r²SCAN+rVV10 predicts that 237Np Mössbauer spectroscopy of PuNp3K4S8 in #166 has a Np Mössbauer shift δ (w.r.t. NpAl2) of 22 mm/s.

DFT-r2SCAN predicts that Sc3Se2 in #62 has a DOS at EF of 0.39 per eV per atom.